Calculated properties

crystal	space group	system	theory	bulk modulus B0 [GPa]
CsLuTe2	P63/mmc	-	DFT (r2SCAN)	30
trigonal CeCs2Br6	P-3m1	using the Cs2CeCl6 cell parameters	DFT (r2SCAN)	30